Computed values

* Ba2YCu5S6 [C2/m]: DFT-HSE06 calculated band-gap energy 1.9 eV
* SmAsO4 [I41/a], -3.6% uniaxial strain along [100]: DFT-r2SCAN total magnetic moment per atom 0.8 μB/atom
* NiAs-type PtSb [P6<sub>3</sub>/mmc]: DFT-PBEsol calculated band-gap energy 0.0 eV [experimental value: band gap = 0 eV (B8_1, a metal, no gap)]
* HfZr<sub>2</sub>MoN<sub>4</sub> (hafnium zirconium molybdenum nitride) [Pmm2]: WC density of states within about 0.2 eV of the Fermi energy 0.383 states/eV per atom
* TiMg [P4/mmm]: DFT (LDA) (remark: doubtful) mean atomic volume 18 Å³/atom
* kyanite (Al<sub>2</sub>SiO<sub>5</sub>): DFT-PBEsol harmonic mean of the directional hole effective masses 2.392 m_0
* C1 Ge3 [P3m1], (10-10)-plane biaxial strain: +2.4%, cell clamped out of plane: DFT-PBEsol calculated band-gap energy 0.0 eV
* L10-ordered MnGa: DFT-PBE E<sub>form</sub> -0.1 eV per atom
* Cl1 Li4 P1 [R-3m], biaxially strained by -1% in the (0001) plane: revPBE+D3(BJ) (remark: doubtful) harmonic mean of the directional hole effective masses 0.524 m_0
* ordered FeGa<sub>1.5</sub>Al<sub>1.5</sub> [P2/m]: DFT-PBE mean atomic volume 16 Å³/atom
* B5P3As2 [R3m], +3% uniaxial strain along [0001], other dimensions held: DFT-HSE06 calculated band-gap energy 1.7 eV
* intermetallic NaGa<sub>4</sub> [I4/mmm], uniaxially strained by -0.5% along [001]: DFT-PBEsol average Poisson strain 0.119 %
* Hf1 S1 Se1, 2D form: DFT-PBEsol IP 5.9 eV
* intermetallic Ir<sub>2</sub>RhNiAl<sub>4</sub> [P4mm], biaxially strained by +0.75% in the (001) plane: DFT-PBE out-of-plane strain normal to (001) -1.159 %
* Ge1 P4 Si2 [P2<sub>1</sub>/m]: r2SCAN+rVV10 (remark: doubtful: the gap is so narrow that the bands may be crossed or inverted) calculated minimum direct band gap 0.071 eV
* Ta<sub>2</sub>Nb<sub>2</sub>V<sub>3</sub>N<sub>7</sub> (tantalum niobium vanadium nitride) [C2/m], biaxially strained by +1.2% in the (001) plane: DFT-r2SCAN lattice parameter a 13.37 Å, b lattice parameter 3.075 Å, unit-cell edge length c 7.469 Å, crystallographic density D<sub>x</sub> 9.367 g/cc, nearest-neighbor distance averaged over all atoms 2.069 Å, distance from nitrogen to the closest atom in its first coordination shell 1.988 Å
* HfPtSe4 [P2/m]: PET-MAD-S 1.6+D3(BJ) (machine-learned potential) E<sub>form</sub> -0.9 eV per atom
* BeAl2S4, sheet: HSE06@PBE calculated band-gap energy 2.8 eV
* HfZrSi2O8 [I-4m2], +2% uniaxial strain along [001]: DFT-PBE strain energy per atom 4.469 meV atom⁻¹, uniaxial stress (tension positive) 6.518 GPa
* RbAg4In6 [P-6m2], at 2 GPa: PET-OMat-S (machine-learned potential) mean atomic volume 24 Å³/atom
* Ge1 O4 Ti1 [F-43m], pressure: 1.5 GPa: DFT-r2SCAN (remark: doubtful: two programs disagree under PBEsol) nearest-neighbor distance averaged over all atoms 1.738 Å
* ordered Sn<sub>0.5</sub>Si<sub>0.5</sub>O<sub>2</sub> [Ima2]: DFT-r2SCAN calculated band-gap energy 3.2 eV
* CsSnClI2 [Pmmm], -0.5% biaxial strain in the (001) plane: SevenNet-0 (machine-learned potential) strain energy per atom 0.183 meV atom⁻¹, average in-plane stress (tensile positive) -0.135 GPa
* cubic PbHfO3 [Pm-3m]: LAK VRH shear modulus G 95.23 GPa, aggregate Young's modulus Y (VRH) 242.2 GPa, elastic constant C<sub>11</sub> 336.4 GPa, elastic constant C<sub>12</sub> 97.33 GPa, elastic constant C<sub>44</sub> 81.75 GPa
* nitratine (NaNO<sub>3</sub>), biaxially strained by +1.5% in the (0001) plane: DFT-PBEsol out-of-plane strain normal to (0001) -1.671 %
* ordered In<sub>0.4</sub>Ga<sub>0.2</sub>Al<sub>0.4</sub>P [R3m]: PET-MAD-S 1.6+D3(BJ) (machine-learned potential) E<sub>form</sub> -0.5 eV per atom
* ordered Mg<sub>0.25</sub>Cd<sub>0.25</sub>Zn<sub>0.5</sub>O [P3m1], biaxially strained by -2.25% in the (0001) plane: HSE06@PBE calculated minimum direct band gap 1.868 eV
* Al<sub>5</sub>GaP<sub>6</sub> (aluminum gallium phosphide) [P31m]: DFT-PBE E<sub>form</sub> -0.6 eV per atom
* Mg<sub>2</sub>Bi<sub>2</sub>O<sub>7</sub> (magnesium bismuth oxide) [C2/m]: DFT-r2SCAN calculated minimum direct band gap 1.055 eV
* antifluorite Li<sub>2</sub>Te [Fm-3m]: DFT-PBE crystallographic density D<sub>x</sub> 3.394 g/cc, nearest-neighbor distance averaged over all atoms 2.822 Å, lattice parameter a 6.518 Å, average distance from the Te site to its 8 nearest neighbors 2.822 Å [experimental value: density = 3.39 g/cm³ (fluorite, X-ray), a = 6.517 Å (antifluorite)]
* Bi1 Nb2 S4 Sb1 [P-3m1]: WC density of states within about 0.2 eV of the Fermi energy 0.250 states/eV per atom
* Bi1 O2 S1 Sc1 [I4mm]: MACE-MPA-0+D3(BJ) (machine-learned potential) (remark: without LO-TO splitting) top zone-centre optical mode 535 1/cm